- amorphous InGaZnO4 quenched at 3 K/ps, O atom (bonded to 1 In, 1 Ga and 1 Zn at 1.83 to 2.05 Å), defect-free, melt-quenched sample 3: HSE06 on r²SCAN geometries (remark: such values missed their lab check; a learned potential made the glass) oxygen-17 quadrupolar coupling C_Q 6.12 MHz